crystal  space group  case  method  remark  result
adsorbate-free Mo(110)  -  surface Mo atom (bonded to 10 Mo, and to O of the adsorbate; 0.1 Å above the adsorbate-free surface's top heavy atom; one of 2 alike) beside intact adsorbed MeSO3H, areal coverage of 0.89 per square nanometer  RPBE ΔSCF on r²SCAN+rVV10 geometries  its lab check passed, but had no case like this; at best metastable, as a reacted form is lower  binding energy Eb of the molybdenum 3d5/2 level with respect to the Fermi energy after calibration to one experimental line 227.79 eV; molybdenum 3d5/2 core-electron binding energy shift (ΔCEBE) from the same level in the substrate -0.11 eV
α-cristobalite SiO2(101) with 4.9 single silanols per nm²  -  reaction O-SiMe2(NMe2)* + OH → O-SiMe(NMe2)(CH2)* + H2O (hydrogen abstraction by a radical; following O-H* + SiMe2(NMe2)2 → O-SiMe2(NMe2)* + HNMe2; the grafted Si is bonded to one O of the surface), 1.63 nm² cell  ωB97M-V//r²SCAN+rVV10  not checked against measurements  reaction energy with both reactants and products at infinite separation -0.67 eV; reaction energy ΔE, separated reactants → adsorbed products (before desorption) -0.81 eV; product desorption energy 0.14 eV
Pca2_1 HfO2 (011) slab in vacuum (16 cation layers)  -  polar axis [001], no adsorbates, faces labeled by the initial (as-cut) polarization direction  r²SCAN on r²SCAN+rVV10 geometries  not checked against measurements; the film left that phase as it relaxed, and what it became depends on the search; the phase may yet survive in DFT; a lower form may have been missed  surface excess energy per unit area relative to the parent crystal, averaged over both sides 1.759 J/m^2; E − E(bulk monoclinic P21/c) 316.5 meV per cation; vacuum level of the positively polarized surface relative to the negatively polarized surface 0.00 eV
N-doped asymmetric Σ75 (3 -4 0)/(2 -11 10) grain boundary (52.2°) in CsCl-type NiAl  -  lowest-energy configuration from the search, coverage 3.25 nm⁻²  LAK + Landauer transport  the same calculation in r2SCAN missed its lab check on pure metals' clean boundaries; includes any change in the boundary's own structure; may depend on the cell's size; may not be converged  RA_doped − RA_clean 0.297 fΩ m²
adsorbed PH3 on an isolated S-deficient MoS2 monolayer, one out of every 16 upper-face S atoms being absent  -  adsorbed without dissociation, 0.72/nm²  r²SCAN+rVV10  -  closest-contact distance between adsorbate H and surface S atoms not bonded to each other 3.19 Å; maximum change in P–H bond length upon adsorption 0.001 Å
Mo(110) (clean) vs. a-SiO2 (4.1 OH nm⁻²)  -  initial uptake of MoCl5 after the inhibitor trimethoxy(phenyl)silane (100 Pa; a layer with a one-molecule gap in each cell wherever it stays), precursor gas at 10 Pa  transition-state theory on optB88-vdW//r²SCAN+rVV10 (no better than guessing on published processes)  r2SCAN+rVV10 missed its lab check on sticking probabilities; first steps on ideal surfaces, not a film's selectivity; one patch of a glass that a learned potential made; the slab has a lower form; this approach missed its lab check on selectivity; uptake on Mo(110) may be too high; uptake on SiO2 may be too low  orders of magnitude by which uptake on Mo(110) is faster than on SiO2 at 250 °C 3.1
Si  P63/mmc  inclusion of four cubically stacked layers on (0001), both faces together  r²SCAN  -  dilatation normal to the fault plane -0.096 Å
bare m-ZrO2(-111) surface  -  Si atom (in Cl2HSi; bonded to H and 2 Cl, and to O of the surface) of reacted SiHCl3 (split into Cl2HSi (on O and Zr) and Cl (on Zr)), areal coverage of 0.75 per square nanometer  r²SCAN ΔSCF on r²SCAN+rVV10 geometries  not checked against measurements; other products may be lower  ΔBE(Si 2p3/2) vs. Si bonded to H and 3 Cl in SiHCl3(g) -1.36 eV; initial-state part of the Si 2p3/2 shift (relative to Si bonded to H and 3 Cl in gaseous SiHCl3) -0.19 eV; final-state (screening) part of the Si 2p3/2 shift (relative to Si bonded to H and 3 Cl in gaseous SiHCl3) -1.17 eV
tetragonal intermetallic Al3Zr  I4/mmm  vacancy on the Al sublattice, D0_23 structure, Wyckoff multiplicity 4, site symmetry 4mm  r²SCAN + dilute-defect thermodynamics  this method missed its lab check on diffusion in compounds  E_f^eff (300 °C, stoichiometric) 1.56 eV; E_f^eff (300 °C, 0.2 at.% excess Al) 2.09 eV; E_f^eff (300 °C, 0.2 at.% excess Zr) 1.15 eV
a-In–Ga–Zn–O with cation ratio In:Ga:Zn = 5:1:3  -  O atom (bonded to 2 In and 2 Zn at 1.93 to 2.51 Å), quenched sample no. 2, free of defects  r²SCAN with semicore states  such values missed their lab check; a learned potential made the glass  nuclear quadrupole coupling constant C_Q of ¹⁷O 2.65 MHz
Σ7 (321)[-111] symmetric tilt grain boundary in bcc W  -  pulled perpendicular to the grain boundary at fixed cross-section and 0 K, 60-site bicrystal cell, 5.5 Å across at minimum, grains 13 Å thick, energy cutoff of 450 eV  RPBE  not checked against measurements; usually a few % past an instability  maximum normal stress in a first-principles tensile test 28.9 GPa
GaAs(110), with one OH on each top Ga and one H on each top As  -  reaction O-H* + HfCl4 → O-HfCl3* + HCl (first ligand exchange), 1.35 nm² cell  transition-state theory on RPBE//r²SCAN+rVV10  r2SCAN+rVV10 missed its lab check on barriers; the products lie above the transition state  log10(k/s⁻¹) from the adsorbed state at 100 °C 7.0; log10(k/s⁻¹) from the adsorbed state at 200 °C 8.3